DFT results

## (110) Tl₂RuCl₂Br₄ surface (C2/m), 11.3-Å-thick slab
r2SCAN results
mean distance to the nearest neighbour: 2.618 Å
distance between the film's outermost nuclei: 8.880 Å
shortest distance between two atoms: 2.291 Å

## Pd₅Sn (C2/m)
r²SCAN+SOC results
density of states within about 0.2 eV of the Fermi level: 0.613 states/eV per atom